Computed values

OH-terminated α-cristobalite SiO2(101) with 4.9 single Si-OH groups per nm², band of the bend of OH bonded to Hf (2 modes per cell) at the reacting site before the step Hf-O-H* + Ti(OMe)4 → Hf-O-Ti(OMe)3* + MeOH (earlier: HfCl4 binds at O-H and loses Cl as HCl, then H2O replaces the grafted group's Cl with OH, releasing HCl (three times)), supercell cross-section 1.6 nm² by PBEsol (remark: not checked against measurements; less sure, as it couples to atoms that were held; rough, from few k-points) => infrared intensity (per cell, summed over both in-plane directions) 600 km/mol